Calculated properties

Crystal & Symmetry & System & Method & Remark & Work function [eV] \\
\hline
tetragonal NbAs & I41md & freestanding 1.73-nm-thick (100)-oriented thin film, 10 atomic layers & PBEsol on rescaled r²SCAN geometries & this method missed its lab check on elements' work functions & 4.61 \\